Calculated properties

compound  symmetry  method  remark  energy relative to the Cm order with 42% unlike pairs [meV/atom]
ordered Sn0.125Si0.375Ge0.5  Cc  MACE-MPA-0 (machine-learned potential)  -  -3.128
ordered Ga0.25Al0.75As  Cc  DFT-PBE  doubtful: it includes the strain energy of another functional's geometry  -0.050